Computed values

1. Ag2Cu3Al8 in Cmmm: OFR2 D(E) averaged from about 0.4 eV below to about 0.4 eV above EF 0.250 states/eV per atom
2. HfNb6Ta in Amm2, #38, neutral antisite Ta on the Nb sublattice (Ta_Nb) (site 2 of 4), 32-atom supercell, elemental reference states: DFT (PBEsol) formation energy E_f 0.01 eV
3. Cu5Si2S7 in P1: HSE06 hybrid DFT D(E) averaged from about 0.4 eV below to about 0.4 eV above EF 0.334 states/eV per atom
4. NiPt2Si4 in R-3m, #166: HSE06 hybrid DFT D(E) averaged from about 0.4 eV below to about 0.4 eV above EF 0.270 states/eV per atom
5. Hf3OZr in P1, #1, neutral Zr vacancy (V_Zr) (12-fold site), 30-atom supercell, elemental reference states: DFT (PBEsol) formation energy E_f 3.11 eV
6. TiMoC in R3m, (11-20) surface, 9.1 Å film: r2SCAN meta-GGA (remark: doubtful: the cells may differ in a second way, such as a distortion that only some of them made, so their differences needn't come from the stated change) D(E) averaged from about 0.2 eV below to about 0.2 eV above EF 0.703 states/eV per atom
7. MnNi2Zn in Fm-3m, #225, substitutional Au on the Ni site (Au_Ni), 1 of 16 replaced: PBEsol+DMFT largest long-lived d-shell local moment in the paramagnetic state 3.463 μB, largest instantaneous d-electron local moment 3.616 μB
8. CoSSe(001) in P213, #198, 5.6-Å-thick slab: vdW-DF-cx maximum atom-resolved spin moment 0.937 μB
9. As5Ga2In4P in Pmm2, #25, neutral In vacancy (V_In) (site 1 of 4), 24-atom supercell, elemental reference states: HSE06 hybrid DFT (remark: doubtful: it includes the strain energy of another functional's geometry) formation energy E_f 4.24 eV
10. Ni2O7PV in Cm, #8, neutral O vacancy (Vac_O) (site 3 of 5), 33-atom supercell, elemental reference states: DFT (PBEsol) formation energy E_f 4.16 eV
11. SiTa2 in I4/mcm, #140, substitutional Er on the Ta site (Er_Ta), 1 of 16 replaced: DFT (PBEsol) D(E) averaged from about 0.4 eV below to about 0.4 eV above EF 0.757 states/eV per atom, spin polarization P close to the Fermi level -22.69 %, total magnetic moment per cell 2.605 μB, maximum atom-resolved spin moment 2.625 μB
12. ordered Sn0.5Ge0.5Te0.125S0.125Se0.75 in Pm, #6: DFT (PBEsol) formation energy -0.31 eV atom⁻¹
13. Ga2La2Zn3 in C2/m, #12: HSE06 hybrid DFT D(E) averaged from about 0.4 eV below to about 0.4 eV above EF 0.463 states/eV per atom
14. TaCr2 in I41/amd: BEEF-vdW calculated energy gap 0.00 eV
15. hexagonal B2Nb, substitutional As on the Nb site (As_Nb), 1 of 8 replaced: rev-vdW-DF2 D(E) averaged from about 0.4 eV below to about 0.4 eV above EF 0.318 states/eV per atom
16. GaMg2 in P31m, #157, neutral antisite Mg on the Ga sublattice (Mg_Ga) (site 2 of 2), calculated in a cell of 54 atoms: rVV10 (remark: doubtful: the cells may differ in a second way, such as a distortion that only some of them made, so their differences needn't come from the stated change) D(E) averaged from about 0.4 eV below to about 0.4 eV above EF 0.354 states/eV per atom
17. BrCl3W in C2/m, #12, substitutional Te on the Br site (Te_Br), 1 of 6 replaced: r2SCAN+D3(BJ) (remark: doubtful) total magnetic moment per cell 1 μB
18. PbSSeSn(11-20) in R3m, #160, 8.4-Å-thick slab: MS1 (remark: doubtful: the cells may differ in a second way, such as a distortion that only some of them made, so their differences needn't come from the stated change) EA 3.36 eV
19. AsCaHMn(100) in P4/nmm, #129, 5.7-Å-thick slab: mBEEF electron work function 3.17 eV
20. Ge4Ni4Sc3 in Immm, #71, substitutional As on the Ge site (As_Ge) (9-fold site), 1 of 12 replaced: OFR2 D(E) averaged from about 0.4 eV below to about 0.4 eV above EF 0.524 states/eV per atom
21. CaMg2AsP in Cmmm: HSE06 hybrid DFT formation energy -0.85 eV atom⁻¹
22. Ba2N2Ni(001) in I4/mmm, #139, 18.9-Å-thick slab: DFT (PBEsol) surface energy γ 0.55 J/m^2
23. Ca5O6Zn in C2/m, #12, substitutional Na on the Ca site (Na_Ca) (site 3 of 3), 1 of 20 replaced: WC (remark: doubtful: it includes the strain energy of another functional's geometry) substitutional energy 4.83 eV
24. Ag2Hg7P8Br6 in C2/m, Zn substituting for Ag, 1 in 4: r2SCAN meta-GGA a-axis length 12.85 angstrom, b-axis lattice constant 10.92 angstrom, cell length c 8.347 angstrom, average distance from the dopant site to its 2 nearest neighbors 2.603 angstrom, relative change in volume per atom 0.351 %
25. Al2O5Sn in Cmcm, #63, neutral Sn vacancy (V_Sn), 48-atom supercell, elemental reference states: r2SCAN+rVV10 formation energy E_f 11.38 eV
26. Co2Ge3RhSc3(010) in Amm2, #38, 22.1-Å-thick slab: HSE06 hybrid DFT electron work function 3.45 eV
27. C3Hf3N2Zr2 in Cm, #8: DFT (PBEsol) (remark: doubtful: the k-mesh, or the interpolation on it, may be too coarse) D(E) averaged from about 0.4 eV below to about 0.4 eV above EF 0.222 states/eV per atom
28. 2H-Se2W, substitutional Co on the W site (Co_W), 1 of 8 replaced: r2SCAN+rVV10 (remark: doubtful: the moment doesn't fit the electron count, so bands are partly filled on this k-mesh) total magnetic moment per cell 2.251 μB, maximum atom-resolved spin moment 1.709 μB
29. AuCu2La in R3m, #160: DFT (PBEsol) compression modulus 91 GPa
30. MoP in P3m1, #156, substitutional Bi on the Mo site (Bi_Mo), 1 of 18 replaced: HSE06 hybrid DFT substitutional energy 6.45 eV
31. SnGe4S4Te in R3m: r2SCAN meta-GGA (remark: doubtful: the gap is so narrow that the bands may be inverted) hole conductivity effective mass (directional harmonic mean) 0.131 mₑ
32. ordered Hf2.5Ti1.5CN2 in P1, #1: HSE06 hybrid DFT calculated energy gap 0.00 eV